## Ir (space group Fm-3m, no. 225), free-standing [110] NW (diameter 0.82 nm), 10-atom repeat unit
PBEsol on rescaled r2SCAN geometries results
remark: functionals differ widely on its moments
max. site magnetic moment: 0.00 Bohr magnetons

## 4H-polytype SiC(0001) otherwise covered by H, reaction BH2* → BH* + H* (decomposition of an adsorbed fragment; the group's H moves to a surface Si atom that is two bonds from its site) at two neighbouring top atoms (Si-BH2 and bare Si), surface cell area 0.98 nm²
ωB97M-V//r2SCAN+rVV10 with a CCSD(T) cluster correction results
remark: not checked against measurements
E_rxn: 0.41 eV

## aqueous Ge(SiH3)(OH)2-SiH3 + F⁻ reaction (Ge–Si cleavage, SiGe cluster model), no further explicit waters, etchant at 1 mol/L, associative path
ωB97M-V/SMD//B3LYP-D4 results
remark: this method missed its lab check; the change with temperature is unreliable; with so few waters the separated reactants lie too high, so the etchant seems too reactive; ωB97M-V's barriers for Ge and SiGe are far above those from measured etch rates
largest free energy barrier at 80 °C measured from the reactants or any preceding minimum: 82.6 kJ/mol
log10(k_Eyring/s⁻¹) per bond at 80 °C with 1 mol/L etchant: 0.6

## a-SiC:H (42 at.% H, Si40C44H60), reaction Si-CH3 + H2O → Si-OH + CH4 of one molecule with one Si-CH3 bond, one representative site: d(Si–C) = 1.88 Å, attacked Si neighbors 4 C, leaving C neighbors 3 H + 1 Si, ∠Si–C–X = 106°, 108°, 120° from this bond
transition-state theory on r2SCAN+rVV10 results
remark: not checked against measurements; the glass is a bond-switching model; no tunnelling or back reaction
log₁₀(k_0/s⁻¹) at 25 °C, with the zero-point term absorbed into the prefactor k_0: 14.5
log10 of the reaction rate constant k in s⁻¹ at 400 °C, starting from the molecular precursor state beside the bond: -5.1
log10 per-bond rate (s⁻¹, equilibrated with 1 bar of gas, 400 °C): -10.7
log₁₀(k_0/s⁻¹) at 400 °C, with the zero-point term absorbed into the prefactor k_0: 13.3
log10 of the reaction rate constant k in s⁻¹ at 900 °C, starting from the molecular precursor state beside the bond: 2.4
log10 per-bond rate (s⁻¹, equilibrated with 1 bar of gas, 900 °C): -3.7

## GaP (space group F-43m, no. 216), substitutional Te on the P site at the (111) intrinsic stacking fault, charge state +1, relative to its bulk site on the lower-energy side of the polar fault
HSE06 on r2SCAN geometries (VASP) results
remark: not checked against measurements; uncertain by about 0.005 eV from the potential step across the fault
segregation energy E_seg (negative if favourable) in locally hexagonal stacking, 0.4 Å from the fault centre on the anion-face side: -0.039 eV
relative energy of the site with local hexagonal stacking 2.8 Å from the fault midplane on the cation-face side: -0.033 eV

## one H2 molecule on free-standing monolayer h-BN with a ten-atom hole (two fused rings) whose 8 rim atoms each carry one H, transition state for passage through the defect, whose two faces differ after relaxation, one taken as the upper
r2SCAN+rVV10 results
highest harmonic vibrational frequency of the guest (sheet fixed): 4409 cm^-1
harmonic wavenumber ν̃ of the 2nd highest guest mode (rigid membrane): 402 cm^-1
harmonic frequency of the adsorbate's 3rd highest mode (substrate held fixed): 265 cm^-1
ω_harm of the guest (frozen membrane, 4th highest mode): 228 cm^-1
ω_harm of the guest (frozen membrane, 5th highest mode): 225 cm^-1
imaginary frequency along the path in the rigid-sheet approximation: 211 cm^-1

## hydroxylated α-Al2O3(0001), with 15.3 bridging OH per nm², band of the O-H stretch of OH bonded to two Al (the lower in wavenumber of 2 such; one mode per cell) at the reacting site before the step O-H* + SiCl4 → O-SiCl3* + HCl, 1.4 nm² cell
r2SCAN+rVV10 results
mean bond distance of the stretching bonds: 0.961 Å
Cartesian spring constant between the bonded atoms along the internuclear axis: 49.2 eV/Å²

## gaseous Nb(NtBu)Br, name: bromo(tert-butylimido)niobium
PBE0-D3(BJ)//ωB97X-D3(BJ) results
remark: the singlet is spin-contaminated, so the true gap is probably about twice this
electronic energy of the singlet state with respect to the triplet state: 0.28 eV

## elementary step CHCCH* + * → CHC* + CH* on Mo(321)
harmonic transition-state theory on rev-vdW-DF2 results
remark: this method missed its lab check on barriers
log10 of the forward rate constant in s⁻¹ at 200 °C: 6.3
log10 of the forward rate constant in s⁻¹ at 300 °C: 7.6
log10 of the forward rate constant in s⁻¹ at 400 °C: 8.5
log10 of the reverse rate constant in s⁻¹ at 300 °C, per site at unit coverages: 2.4

## W (space group Pm-3n, no. 223), F at a vacancy trap site, the lowest of the inequivalent W sites, vacancies in equilibrium, under 1 bar each of HF and H2, if no compound forms
PBEsol on rescaled r2SCAN geometries results
remark: not checked against measurements
common logarithm of the equilibrium F-to-host atom ratio in solid solution at 100 °C: -75.3
common logarithm of the equilibrium F-to-host atom ratio in solid solution at 400 °C: -43.4
common logarithm of the equilibrium F-to-host atom ratio in solid solution at 800 °C: -28.6

## wurtzite Al0.75Sc0.25N:Zr with 6.25% cation-site substitution and 2.08% of cation sites vacant for charge compensation, (0001) layer biaxially strained by -3%, one Al32Sc12Zr3N48 quasirandom cell, no configurational averaging
DFT-LDA results
remark: not checked against measurements
cell length a: 3.162 Å
cell length c: 5.041 Å

## isolated neutral Te–La atom pair, spin-polarized (unrestricted), lowest state found
scalar-relativistic r2SCAN results
expectation value of S² at a separation of 1.4 Å: 3.76
expectation value of S² at a separation of 1.5 Å: 3.76
expectation value of S² at a separation of 1.6 Å: 3.76
expectation value of S² at a separation of 1.8 Å: 3.76
expectation value of S² at a separation of 2 Å: 0.75
expectation value of S² at a separation of 2.2 Å: 0.75

## ScAl7N8 (space group Cm, no. 8), substitutional Ti on the Sc site (Ti_Sc), chemically ordered alloy
DD-RSH-CAM results
remark: this method missed its lab check on levels
emission bandwidth at room temperature for hole capture by a center of charge 0: 0.71 eV

## ceria (CeO2), interstitial H (H_i)
DD-RSH-CAM results
remark: not checked against measurements
zero-phonon line for hole capture in charge state 0: 3.36 eV
lattice relaxation energy for hole capture by the 0 charge state: 1.01 eV
mean phonon energy of the q → q + 1 hole-capture transition with q = 0: 64 meV
lower bound to the Huang-Rhys S factor for hole capture at a centre in charge state 0: 15.7
classical activation energy for non-radiative capture of a hole by the defect with charge 0: 1.36 eV
vertical emission energy for radiative hole capture by the 0 state: 2.35 eV

## CH3C(CH3)N(ads) → CH3C(CH2)N(ads) + H(ads) on Al-terminated θ-phase CuAl2(001)
r2SCAN+rVV10//rev-vdW-DF2 results
remark: not checked against measurements
reaction energy for separately adsorbed reactants and products: 0.13 eV

## fluorinated monoclinic HfO2(-111), with 18.3 F per nm², ligand transfer F* + SiHCl(CH3)2 → Cl* + SiHF(CH3)2, which hands Cl to a top Hf atom (originally bonded to 5 F and 3 O), 1.31 nm² cell
HSE06-D3(BJ)//r2SCAN+rVV10 results
remark: not checked against measurements; includes a rearrangement after desorption; the ligand ends on another atom; the starting site has a lower form; the surface is metastable, as it has a lower form
E_des of the gaseous product: -0.44 eV